DFT results

Task: estimate the GGA-PBEsol result for K₂CaTa₂O₇ in I4/mmm.
Answer: average electron effective mass 0.42 mₑ